Calculated properties

r2SCAN meta-GGA predicts that Al4 Ti2 Zr1 (No. 139) has a magnitude of the Ti quadrupole coupling constant of 18.4 MHz, a highest Ti NQR frequency of 3.93 MHz, a V$_{zz}$(Al) of -2.34 ×10²¹ V/m², an Al quadrupolar asymmetry parameter η$_Q$ of 0.14, a magnitude of the Al quadrupole coupling constant of 8.31 MHz and a highest Al NQR frequency of 2.48 MHz. r2SCAN meta-GGA predicts that Ga1 O4 Ta1 (No. 12) has an elastic constant C$_{44}$ of 58.5 GPa, an elastic constant C$_{55}$ of 59.5 GPa, an elastic constant C$_{66}$ of 62.3 GPa, an elastic constant C$_{15}$ of -3.6 GPa, an elastic constant C$_{25}$ of -10.5 GPa and an elastic constant C$_{35}$ of 0.5 GPa. r2SCAN meta-GGA gives Ge2 Y3 Zn3 (No. 63) a ⟨ε$_2$^inter⟩ (800–2500 nm) of 25. HSE06 hybrid DFT gives Al2 Ge1 H2 O6 (No. 15) a calculated electronic band gap of 6.30 eV. In the lab, Pt3In (Pm-3m) shows a density of 18.33 g/cm³ (yixunite). r2SCAN meta-GGA gives L12 Pt$_3$In (No. 221) a modulus of elasticity in shear of 67.3 GPa, an elastic modulus (E) of 183 GPa, a transverse contraction ratio of 0.36, a density of 18 g cm⁻³, a bulk modulus of elasticity of 220 GPa and an A^U of 0.36. r²SCAN+rVV10 predicts that Ta2PdSe7 (C2/m) has a closest Ta–Se contact distance of 2.47 Å, a closest Pd–Se contact distance of 2.50 Å and a closest Se–Se contact distance of 2.59 Å. r2SCAN meta-GGA predicts that In3 Mg3 Y2 (No. 47) has a V$_{zz}$(Y) of 1.74 ×10²¹ V/m² and an Y quadrupolar asymmetry parameter η$_Q$ of 0.38. r2SCAN meta-GGA predicts that Ca2 Cu1 Ga6 (No. 164) has a D(E$_F$) of 0.40 per eV per atom. r2SCAN meta-GGA predicts that Ca1 Rh1 Ru1 Si2 (No. 119) has an unscreened plasma energy of the conduction electrons of 4.04 eV, a lowest principal unscreened plasma frequency of 3.71 eV, a lowest plasmon excitation energy of 14.75 eV, an absorptance averaged over the solar spectrum in the opaque limit of 49 %, a visible light transmittance of a 10 nm film of 29 % and a hyperbolic window width of 0.00 eV. r2SCAN meta-GGA gives Cr1 Fe1 N2 (No. 122) a real part of the relative permittivity at 633 nm of 8.5 and an ε$_2$ at 633 nm of 12. HSE06 hybrid DFT predicts that Li3 S4 Sb1 (No. 31) has a calculated electronic band gap of 3.36 eV. r2SCAN meta-GGA predicts that Co1 Ir5 (No. 65) has a 3d orbital population per Co atom (occupied states) of 7.6, a normalized first moment of the occupied Co 3d projected density of states about E$_F$ of -2.79 eV, a 5d orbital population per Ir atom (occupied states) of 7.9 and a normalized first moment of the occupied Ir 5d projected density of states about E$_F$ of -3.85 eV.